DFT results

monoclinic Al₄BAs₃Sb₂ (Cm, no. 8)
functional: MACE-MPA-0 (machine-learned potential)
remark: without LO-TO splitting
highest phonon wavenumber at q = 0 (without LO–TO splitting): 449 1/cm

SrLaZn2Si2 (P-3m1)
functional: BLYP
remark: without LO-TO splitting
highest phonon wavenumber at q = 0 (without LO–TO splitting): 300 1/cm

tetragonal Li₂HgSiSe₄ (I4̄2m, no. 121)
functional: WC
remark: without LO-TO splitting
highest phonon wavenumber at q = 0 (without LO–TO splitting): 445 1/cm

LiNbRhGa (F-43m)
functional: PBEsol
remark: without LO-TO splitting
highest phonon wavenumber at q = 0 (without LO–TO splitting): 437 1/cm

tetragonal La₂Ir₃PdSi₄ (P4̄m2, no. 115)
functional: SevenNet-0 (machine-learned potential)
remark: without LO-TO splitting
highest phonon wavenumber at q = 0 (without LO–TO splitting): 332 1/cm

orthorhombic Nb₆V₅Ni (Immm, no. 71)
functional: SevenNet-0 (machine-learned potential)
remark: without LO-TO splitting
highest phonon wavenumber at q = 0 (without LO–TO splitting): 211 1/cm

tetragonal Y₃Fe₂Au (P4/mmm, no. 123)
functional: PET-OMat-S (machine-learned potential)
remark: without LO-TO splitting
highest phonon wavenumber at q = 0 (without LO–TO splitting): 191 1/cm

cubic TaRhCo₄ (F4̄3m, no. 216)
functional: r2SCAN
remark: doubtful; without LO-TO splitting
highest phonon wavenumber at q = 0 (without LO–TO splitting): 352 1/cm

monoclinic Nb₅Ir (C2/m, no. 12)
functional: PBEsol
remark: without LO-TO splitting
highest phonon wavenumber at q = 0 (without LO–TO splitting): 250 1/cm

NaIn3 (Pm-3m)
functional: PET-MAD-S 1.6 (machine-learned potential)
remark: without LO-TO splitting
highest phonon wavenumber at q = 0 (without LO–TO splitting): 185 1/cm

tetragonal Sr₅Bi₂OTe (P4/mmm, no. 123)
functional: PBEsol
remark: without LO-TO splitting
highest phonon wavenumber at q = 0 (without LO–TO splitting): 306 1/cm

monoclinic HfVS₃Se (Pm, no. 6)
functional: rVV10
remark: without LO-TO splitting
highest phonon wavenumber at q = 0 (without LO–TO splitting): 328 1/cm